First-principles data

crystal; space group; system; method; remark; result
BaLa2O5Pt; No. 127; platinum-site vacancy (VPt); r2SCAN with HSE06 band edges; further charges may be stable; "no. of unpaired e⁻ (charge +2) 0.00; no. of unpaired e⁻ (charge -1) 1; no. of unpaired e⁻ (charge -2) 0.00"
AcAgCaTe3; No. 11; tellurium-site vacancy (VTe), site 2e at 0.75 0.25 0.99; r2SCAN+rVV10 with HSE06 band edges; further charges may be stable; "no. of unpaired e⁻ (charge +2) 0.00; no. of unpaired e⁻ (charge +1) 1; no. of unpaired e⁻ (charge 0) 0.00"
2H-molybdenum disulfide; -; indium on the molybdenum site (InMo); r2SCAN+rVV10 with HSE06 band edges; further charges may be stable; no. of unpaired e⁻ (charge 0) 1
Mg2O3Zn; No. 36; vanadium on the magnesium site; r2SCAN with HSE06 band edges; further charges may be stable; "no. of unpaired e⁻ (charge +3) 0.00; no. of unpaired e⁻ (charge +2) 1; no. of unpaired e⁻ (charge +1) 2"
As3Ga5Se3; No. 25; antisite arsenic on the gallium sublattice (AsGa), site 1a at 0 0 0; r2SCAN+rVV10 with HSE06 band edges; further charges may be stable; "no. of unpaired e⁻ (charge +1) 1; no. of unpaired e⁻ (charge 0) 0.00"
AgAlO2; P63/mmc; C on O's site; r2SCAN with HSE06 band edges; -; "no. of unpaired e⁻ (charge +1) 3; no. of unpaired e⁻ (charge 0) 2; no. of unpaired e⁻ (charge -1) 1"
Be2SnGeP4; I-4; Ge vacancy; r2SCAN with HSE06 band edges; further charges may be stable; "no. of unpaired e⁻ (charge +1) 1; no. of unpaired e⁻ (charge 0) 0.00"
alpha-Al2O3; R-3c; Fe on Al's site; r2SCAN with HSE06 band edges; -; "no. of unpaired e⁻ (charge +2) 3; no. of unpaired e⁻ (charge +1) 2; no. of unpaired e⁻ (charge 0) 5; no. of unpaired e⁻ (charge -1) 4; no. of unpaired e⁻ (charge -2) 3"
Mg3SSe2; No. 9; iron on the magnesium site (FeMg), site 4a at 0.0 0.24 0.51; r2SCAN+rVV10 with HSE06 band edges; -; "no. of unpaired e⁻ (charge +1) 5; no. of unpaired e⁻ (charge 0) 4; no. of unpaired e⁻ (charge -1) 3"
SbPS4; P-1; As on S's site, site 2i at 0.2 0.87 0.75; r2SCAN+rVV10 with HSE06 band edges; -; "no. of unpaired e⁻ (charge +1) 0.00; no. of unpaired e⁻ (charge 0) 1; no. of unpaired e⁻ (charge -1) 0.00"
Ag3F6Na3O6W2; No. 148; nitrogen on the oxygen site (NO); r2SCAN with HSE06 band edges; -; "no. of unpaired e⁻ (charge +1) 2; no. of unpaired e⁻ (charge 0) 1; no. of unpaired e⁻ (charge -1) 0.00"
monoclinic copper germanium sulfide; No. 9; germanium-site vacancy (VGe); r2SCAN with HSE06 band edges; -; "no. of unpaired e⁻ (charge 0) 0.00; no. of unpaired e⁻ (charge -2) 0.00; no. of unpaired e⁻ (charge -3) 1"
Ta3SBr7; Cm; F on Br's site, site 4b at 0.18 0.25 0.27; r2SCAN+rVV10 with HSE06 band edges; -; "no. of unpaired e⁻ (charge +1) 1; no. of unpaired e⁻ (charge 0) 0.00"
hafnium silicate (HfSiO4); No. 141; nitrogen at an interstitial site (N(i)); r2SCAN with HSE06 band edges; -; "no. of unpaired e⁻ (charge +5) 0.00; no. of unpaired e⁻ (charge +4) 1; no. of unpaired e⁻ (charge +3) 0.00; no. of unpaired e⁻ (charge +1) 0.00; no. of unpaired e⁻ (charge 0) 1; no. of unpaired e⁻ (charge -1) 0.00"
barium yttrium tantalate (Ba2YTaO6); No. 87; fluorine on the oxygen site (FO), site 8h at 0.24 0.29 0; r2SCAN with HSE06 band edges; further charges may be stable; "no. of unpaired e⁻ (charge +1) 0.00; no. of unpaired e⁻ (charge 0) 1"
β-tin tetraborate; -; boron self-interstitial (B(i)); r2SCAN with HSE06 band edges; further charges may be stable; "no. of unpaired e⁻ (charge +3) 0.00; no. of unpaired e⁻ (charge +2) 1; no. of unpaired e⁻ (charge +1) 0.00"
Mg2P2Se6; R-3; P vacancy; r2SCAN+rVV10 with HSE06 band edges; -; "no. of unpaired e⁻ (charge +1) 0.00; no. of unpaired e⁻ (charge 0) 1; no. of unpaired e⁻ (charge -1) 0.00; no. of unpaired e⁻ (charge -3) 0.00"
Ba3NF3; P21/m; F vacancy, site 2e at 0.65 0.25 0.61; r2SCAN with HSE06 band edges; further charges may be stable; "no. of unpaired e⁻ (charge +1) 0.00; no. of unpaired e⁻ (charge 0) 1"
Ca2HfO4; Pbam; interstitial O; r2SCAN with HSE06 band edges; further charges may be stable; "no. of unpaired e⁻ (charge +1) 1; no. of unpaired e⁻ (charge 0) 0.00; no. of unpaired e⁻ (charge -1) 1; no. of unpaired e⁻ (charge -2) 0.00"
CsCuS4; P212121; Cs vacancy; r2SCAN+rVV10 with HSE06 band edges; further charges may be stable; "no. of unpaired e⁻ (charge 0) 1; no. of unpaired e⁻ (charge -1) 0.00"
alpha-V2O5; Pmmn; Ti on V's site; r2SCAN+rVV10 with HSE06 band edges; -; "no. of unpaired e⁻ (charge +2) 1; no. of unpaired e⁻ (charge +1) 0.00; no. of unpaired e⁻ (charge -1) 0.00"
MoSe4W; No. 35; hydrogen at an interstitial site (H(i)); r2SCAN+rVV10 with HSE06 band edges; further charges may be stable; "no. of unpaired e⁻ (charge +1) 0.00; no. of unpaired e⁻ (charge 0) 1"
Ba2Nb2O7; No. 36; vanadium on the niobium site, site 4a at 0 0.34 0.45; r2SCAN with HSE06 band edges; -; "no. of unpaired e⁻ (charge +3) 1; no. of unpaired e⁻ (charge +2) 0.00; no. of unpaired e⁻ (charge 0) 0.00; no. of unpaired e⁻ (charge -1) 1"
wurtzite cadmium telluride; -; cadmium-site vacancy (VCd); r2SCAN+rVV10 with HSE06 band edges; further charges may be stable; "no. of unpaired e⁻ (charge +2) 0.00; no. of unpaired e⁻ (charge 0) 0.00; no. of unpaired e⁻ (charge -1) 1; no. of unpaired e⁻ (charge -2) 0.00"